First-principles data

formula	system	theory	remark	Φ(with adsorbate) − Φ(without adsorbate) [eV]
CpZr(NMe2)3 adsorbed on clean Al(111)	coverage 0.91 per nm², intact	r²SCAN+rVV10	partly dissociated, with a bond stretched by over 18%	-1.29